gas-phase reaction Al(CH3CH(CH3)O)(CH3)2 + Si(OH)(OSiH3)3 → Al(CH3CH(CH3)O)(CH3)(OH) + Si(CH3)(OSiH3)3, second reactant: a molecular model of a lone silanol; surface modeled: silica by PBE0-D3(BJ)//ωB97X-D3(BJ) (remark: not checked against measurements) -> Δ_rH(298 K) -35.1 kJ/mol
the gas-phase reaction AlH2F → AlH2 + F by rev-vdW-DF2//PBE0-D3(BJ) (remark: not checked against measurements) -> Δ_rH(298 K) 667.2 kJ/mol
the gas-phase silylation Si(OCH3)4 + SiH4 → CH3OSi(OCH3)(SiH3)OCH3 + CH3OH by PW6B95-D3(BJ)//ωB97X-D3(BJ) (remark: not checked against measurements) -> Δ_rH(298 K) 131.3 kJ/mol
homogeneous gas reaction in which Rh(CH2CHCH2)3 and AlCl3 swap ligands to yield Rh(CH2CHCH2)2Cl and Al(CH2CHCH2)Cl2 by PBE0-D3(BJ)//ωB97X-D3(BJ) (remark: not checked against measurements) -> Δ_rH(298 K) 88.4 kJ/mol
the gas-phase reaction CH3CH(CH3)CH2CH(CH3)CH3 → CH3CH(CH3)CH2CHCH3 + CH3 by rev-vdW-DF2//PBE0-D3(BJ) (remark: not checked against measurements) -> Δ_rH(298 K) 353.8 kJ/mol
reaction Hf(N(CH3)2)4(g) + SiH4(g) → Hf(N(CH3)2)3(SiH3)(g) + HN(CH3)2(g) by ωB97M-V//ωB97X-D3(BJ) (remark: not checked against measurements) -> Δ_rH(298 K) 85.2 kJ/mol, Δ_rG(100 °C, 1 bar) 76.1 kJ/mol, Δ_rG(200 °C, 1 bar) 72.9 kJ/mol, Δ_rG(300 °C, 1 bar) 69.6 kJ/mol, Δ_rG(400 °C, 1 bar) 66.2 kJ/mol
gas-phase reaction NCCHO → HCO + CN by ωB97M(2)//PBE0-D3(BJ) (remark: not checked against measurements) -> Δ_rH(298 K) 443.0 kJ/mol
gas-phase reaction YF3 + NH3 → YF2(NH2) + HF by CCSD(T)//PBE0-D3(BJ) (remark: not checked against measurements) -> ΔH_rxn at 298 K 120.6 kJ/mol